Simulation summary

Compound, Symmetry, Case, Functional, Remark, Result
Hg2ZnS3, Cmc21, "point defect S(Hg), at the defect's most favorable μ limit", r2SCAN with HSE06 band edges, further charges may be stable, formation energy with Fermi level in mid gap 1.59 eV
MgV2I6, C2/m, -, DFT-HSE06, -, calculated layer band gap 3.92 eV
MgB9N, R-3m, Si on N's site, r2SCAN with HSE06 band edges, further charges may be stable, zero phonon line (hole capture at charge -1) 2.13 eV; relaxation energy (hole capture at charge -1) 0.52 eV; mean phonon energy (hole capture at charge -1) 62 meV; lower bound on the Huang Rhys factor (hole capture at charge -1) 8.5; classical barrier to nonradiative capture (hole capture at charge -1) 1.22 eV; emission peak if radiative (hole capture at charge -1) 1.60 eV
SrMgB2O5, P21/c, "point defect Sr(Mg), at the defect's most favorable μ limit", r2SCAN with HSE06 band edges, further charges may be stable, formation energy with Fermi level in mid gap 1.99 eV
CuAlxIn1−xSe2 (x = 0.375), I-42d, statistically disordered mixed crystal, DFT-HSE06, -, calculated band gap 1.22 eV
α-Al2O3, R-3c, C on Al's site next to a vacancy of O, DFT-r2SCAN, C_Al–v_O(+3) may not be converged; C_Al–v_O can rearrange into a lower defect, transition level above valence band (+3/+1) 2.15 eV
Ba2CaBi2, Cmc21, "point defect H(i), at the defect's most favorable μ limit", r2SCAN+rVV10 with HSE06 band edges, -, formation energy with Fermi level in mid gap 0.97 eV
Cd2Sn2SbP3, C2, point defect Li(Cd), DD-RSH-CAM, -, transition level above valence band (0/-1) 0.03 eV; transition level below conduction band (0/-1) 0.76 eV
ordered W0.5Mo0.5Se2, P-6m2, "point defect V(Se), Wyckoff position 2g (0, 0, 0.37), chemical potential limit giving the lowest defect formation energy", r2SCAN+rVV10 with HSE06 band edges, -, formation energy with Fermi level at valence band top (charge 0) 2.16 eV; formation energy with Fermi level at valence band top (charge -1) 3.09 eV; formation energy with Fermi level at valence band top (charge -2) 4.78 eV
beta-Ge3N4, P63/m, Sb on Ge's site, r2SCAN with HSE06 band edges, -, unpaired electrons (charge +1) 0.00; unpaired electrons (charge 0) 1; unpaired electrons (charge -1) 0.00
Cd2GeSiP4, I-4, "(110) surface, ending in P over CdSi, from the bulk band edges", DFT-HSE06, -, ionization energy 5.74 eV
PtSe2, Pbca, -, r2SCAN+rVV10, -, exfoliation energy 23.8 meV/Å²; exfoliation energy 132 meV/atom; layer ionisation energy 5.69 eV